Simulation summary

| crystal | space group | case | method | distance of the vanadium atom from its nominal lattice position [Å] |
|---|---|---|---|---|
| wurtzite AlN | P63mc | V on Al's site, charge +2 | r2SCAN | 0.03 |
| GaInZnO4 | R3m | vanadium at the Zn position, ordered model, charge +3 | r2SCAN | 0.09 |